- wurtzite ZnO (space group P63mc), Mg on Zn's site next to a vacancy of O, net spin 1 μB at charge +1 and 0 μB at charge 0: r²SCAN (remark: one charge is never the lowest (negative U); the pair isn't bound at some charges; such barriers missed their lab check, and real ones can be far lower) electron capture barrier Eb (classical, CCD, initial charge state q = +1) 0.02 eV
- baddeleyite-type hafnium(IV) oxide, complex formed by the O vacancy and a H interstitial (V_O–H_i), on the O site with 3 Hf neighbours at a mean 2.08 Å, net spin 0 μB at charge +3 and 1 μB at charge +2: r²SCAN (remark: one charge is never the lowest (negative U); the pair isn't bound at some charges; from an extrapolated curve; such barriers missed their lab check, and real ones can be far lower) electron capture barrier Eb (classical, CCD, initial charge state q = +3) 0.11 eV
- hexagonal lanthanum sesquioxide (space group #164), O interstitial (O_i), net spin 1 μB at charge +1 and 0 μB at charge 0: DD-r²SCAN (remark: one charge is never the lowest (negative U); the host also self-traps holes; from an extrapolated curve; such barriers missed their lab check, and real ones can be far lower) classical hole-capture energy barrier from the crossing of the configuration-coordinate curves, initial charge 0 0.01 eV, Marcus barrier for valence-band hole capture by the 0 charge state 0.02 eV
- rutile SnO2 (space group P42/mnm), Zn on Sn's site, net spin 2 μB at charge 0 and 1 μB at charge -1: HSE06 (remark: the same atoms are lower as another defect; the carrier changes its orbital on the way; from an extrapolated curve; such barriers missed their lab check, and real ones can be far lower) electron capture barrier Eb (classical, CCD, initial charge state q = 0) 0.06 eV, classical hole-capture energy barrier from the crossing of the configuration-coordinate curves, initial charge -1 0.00 eV
- HfZrO4 (hafnium zirconate) (space group #7), complex formed by a Sc atom occupying a Hf lattice site and the O vacancy (Sc_Hf–V_O), on the O site with 2 Hf + 2 Zr neighbours at a mean 2.19 Å, net spin 0 μB at charge -1 and 1 μB at charge -2: r²SCAN (remark: the pair isn't bound at some charges; from an extrapolated curve; such barriers missed their lab check, and real ones can be far lower) electron capture barrier Eb (classical, CCD, initial charge state q = -1) 0.15 eV, nonradiative electron capture barrier in the Marcus approximation, charge state -1 before capture 0.16 eV
- alpha-quartz SiO2 (space group P3221), Mg on Si's site next to a vacancy of O, net spin 0 μB at charge +2 and 1 μB at charge +1, in a metastable form at charge +1: r²SCAN (remark: it has rearranged away from the named sites; an unsure charge correction; one vibration describes it poorly; from an extrapolated curve; such barriers missed their lab check, and real ones can be far lower) electron capture barrier Eb (classical, CCD, initial charge state q = +2) 0.33 eV, nonradiative electron capture barrier in the Marcus approximation, charge state +2 before capture 0.49 eV, Marcus barrier for valence-band hole capture by the +1 charge state 0.54 eV
- α-Al2O3 (space group R-3c), Au on Al's site, net spin 0 μB at charge +2 and 1 μB at charge +1: HSE06 (remark: such barriers missed their lab check, and real ones can be far lower) classical hole-capture energy barrier from the crossing of the configuration-coordinate curves, initial charge +1 0.07 eV, Marcus barrier for valence-band hole capture by the +1 charge state 0.04 eV
- Ge (germanium), complex formed by Al at a substitutional site and S at a substitutional site (Al_Ge–S_Ge), net spin 0 μB at charge +1 and 1 μB at charge 0: DD-r²SCAN (remark: depends on the cell's size; from an extrapolated curve; such barriers missed their lab check, and real ones can be far lower) electron capture barrier Eb (classical, CCD, initial charge state q = +1) 0.45 eV
- Si (elemental silicon), complex formed by Al at a substitutional site and a Fe interstitial (Al_Si–Fe_i), net spin 4 μB at charge +1 and 3 μB at charge 0: DD-r²SCAN (remark: from an extrapolated curve; such barriers missed their lab check, and real ones can be far lower) classical hole-capture energy barrier from the crossing of the configuration-coordinate curves, initial charge 0 0.01 eV
- rutile titanium(IV) oxide (space group #136), Au atom occupying a Ti lattice site (Au_Ti), net spin 1 μB at charge -2 and 0 μB at charge -3, in a metastable form at charge -2: HSE06 (remark: depends on the cell's size; the host also self-traps holes; a lower state was found; from an extrapolated curve; such barriers missed their lab check, and real ones can be far lower) classical hole-capture energy barrier from the crossing of the configuration-coordinate curves, initial charge -3 2.16 eV
- monoclinic zirconium(IV) oxide, Cl atom occupying an O lattice site (Cl_O), on the O site with 3 Zr neighbours at a mean 2.09 Å, net spin 1 μB at charge 0 and 0 μB at charge -1: HISS (remark: a lower electronic state was found; such barriers missed their lab check, and real ones can be far lower) electron capture barrier Eb (classical, CCD, initial charge state q = 0) 0.08 eV, nonradiative electron capture barrier in the Marcus approximation, charge state 0 before capture 0.09 eV
- zinc-blende SiGe, complex formed by a P atom occupying a Si lattice site and the Si vacancy (P_Si–V_Si), an ordered alloy, net spin 2 μB at charge -1 and 1 μB at charge -2: HSE06 (remark: the same atoms are lower as another defect; the spin is unsure; from an extrapolated curve; such barriers missed their lab check, and real ones can be far lower) electron capture barrier Eb (classical, CCD, initial charge state q = -1) 0.03 eV, classical hole-capture energy barrier from the crossing of the configuration-coordinate curves, initial charge -2 0.80 eV